Computed values

compound & system & theory & remark & result \\
\hline
unsupported 6-cation-layer (101) slab cleaved from ferroelectric o-ZrO2 (Pca21) & c as the polar axis, unpassivated & PBEsol in Quantum ESPRESSO on r2SCAN+rVV10 geometries & not checked against measurements; includes the effect of the field from its faces' net charge; it may have no barrier to the lower form; only metastable & surface excess energy per unit area relative to the parent crystal, averaged over both sides 1.714 J/m^2 \\
unsupported 6-cation-layer (001) slab cleaved from ferroelectric o-Hf0.5Zr0.5O2 (Pca21) & polar axis c, Hf and Zr in alternate planes, at +3% biaxial strain, bare, faces named by its polarization as cut & r2SCAN+rVV10 & not checked against measurements; the film left that phase as it relaxed, and what it became depends on the search & (E_slab − N·E_bulk)/(2A), with E_bulk at the same strain as the slab 1.652 J/m^2; energy difference ΔE relative to the undeformed monoclinic (P21/c) bulk crystal 602.4 meV per cation; vacuum-level shift on going from the negatively to the positively polarised face 0.00 eV \\
unsupported 5-cation-layer (111) slab cleaved from ferroelectric o-HfO2 (Pca21) & 1 by 2 cell, polar axis c, positive face takes up 3 OH⁻ and negative face an equal number of H⁺ per 90 Å² cell & PBEsol on r2SCAN+rVV10 geometries & not checked against measurements; includes the effect of the field from its faces' net charge & slab energy in excess of the bulk crystal and free H2O at 0 K, divided by the total area of both surfaces 0.911 J/m^2; E_rel w.r.t. monoclinic P21/c bulk and H2O(g) at 0 K 315.5 meV per cation; H2O adsorption energy per pair of charges placed on the faces, relative to the clean slab (negative if exothermic) -1.909 eV \\